With BLYP, we obtain for MoWSi2C4 [P3m1] a formation energy from the elements of 0.07 eV atom⁻¹.

Calculations on trigonal ordered Zn₀.₅Cd₀.₅Se [P3m1, no. 156] (SL with (m, n) = (1, 1)) with GGA-PBEsol yield a directionally averaged lattice thermal conductivity κL at room temperature of 5.694 W/(m·K), a κ_lat ⊥ c at room temperature of 5.684 W/(m·K) and a Tr(κL)/3 at room temperature with zero isotopic mass variance of 5.823 W/(m·K).

With MN15-L, we obtain for CsRbS [P42/mmc] an electron effective mass of 0.38 mₑ.

Calculations on Sb4Se3 [R-3m] (+1% uniaxial strain along [1-100]) with optPBE-vdW yield a cell volume per atom of 29.8 Å3/atom.

Calculations on CaNiZnAl2 [I4mm] with HSE06 hybrid DFT yield a theoretical band gap of 0.00 eV.

Calculations on SrCoO6Cl [P312] with PBEsol+U yield a theoretical smallest direct gap of 1.272 eV.

With GGA-PBEsol, we obtain for FeTaO4 [I-4m2] (-3.6% biaxial strain in the (001) plane) a magnetic moment of 0.00 Bohr magnetons per atom.

Calculations on TaW2S2Se4 [P3m1] with rVV10 yield a B0 of 46 GPa.

With GFN1-xTB (tight binding), we obtain for orthorhombic ordered Sn₀.₁₂₅Ge₀.₁₂₅Si₀.₇₅ [Pmm2, no. 25] (strained +3% in shear between [010] and [001]) a lowest ω_opt(Γ) (< 0 if imaginary) of 49.22 cm-1.

Calculations on orthorhombic Sc₂TiCu₃ [Cmmm, no. 65] with HSE03 yield a theoretical band gap of 0.00 eV.

Calculations on InGa4P5 [R3m] with r2SCAN meta-GGA yield an a-axis length of 3.916 Å, a lattice parameter c of 48.15 Å, a ρ of 4.274 g cm⁻³, an avg. NN distance rNN of 2.373 Å, a min. Ga–1NN distance of 2.348 Å and a distance from Ga to its farthest first-shell neighbor of 2.387 Å.

Calculations on Cd6TeSe5 [P31m] with r2SCAN meta-GGA yield a cell volume per atom of 29.9 Å3/atom.

Calculations on RbVF6 [R-3m] with HSE06 hybrid DFT yield a theoretical smallest direct gap of 5.160 eV and a hole eff. mass (directional harmonic avg.) of 4.727 mₑ.

With r2SCAN meta-GGA, we obtain for tetragonal TaTiMo₃ [I4mm, no. 107] a ρ × λ parallel to the c axis of 10.83 10⁻¹⁶ Ω m².

Calculations on tetragonal ordered Mg₀.₅Zn₀.₅Te [I4̄2d, no. 122] with TASK yield a theoretical smallest direct gap of 3.557 eV.

Calculations on cubic HfFe₄Pd [F4̄3m, no. 216] (strained +4.5% in shear between [110] and [001]) with GGA-PBEsol yield a lowest ω_opt(Γ) (< 0 if imaginary) of 131.0 cm-1.

Calculations on BaZr2As2 [I4/mmm] with OFR2 yield a formation energy from the elements of -1.02 eV atom⁻¹.

With GGA-PBEsol, we obtain for Ta2Ti2CN3 [P3m1] a B0 of 296 GPa.

With GGA-PBEsol, we obtain for hexagonal KIF₂ [P6₃/mmc, no. 194] (biaxially strained by -3% in the (101̄0) plane) a ΔE vs. the undeformed cell of 5.255 meV per atom and a half-trace of the in-plane stress tensor (compression negative) of -0.971 GPa.

With GGA-PBEsol, we obtain for tetragonal Li₂MgCdAs₂ [P4̄m2, no. 115] a formation energy from the elements of -0.60 eV atom⁻¹.

Calculations on orthorhombic Na₂PdO₂ [Cmc2₁, no. 36] with GGA-PBEsol yield a formation energy from the elements of -1.10 eV atom⁻¹.

With r2SCAN meta-GGA, we obtain for hexagonal AgCuAl₂O₄ [P6̄m2, no. 187] (biaxially strained by -1% in the (0001) plane) (remark: without LO-TO splitting) a top zone-centre optical mode of 848 cm-1.

With r2SCAN+rVV10, we obtain for rhombohedral V₆Mo [R3̄, no. 148] (biaxially strained by +1.5% in the (0001) plane) a DOS within ~0.2 eV of EF of 1.397 states/eV per atom, a ΔE vs. the undeformed cell of 3.437 meV per atom and a half-trace of the in-plane stress tensor (compression negative) of 2.553 GPa.

Calculations on rhombohedral Ti₃S₃Se₂Te [R3, no. 146] (0.5 GPa) with rVV10 yield a DOS within ~0.2 eV of EF of 0.351 states/eV per atom.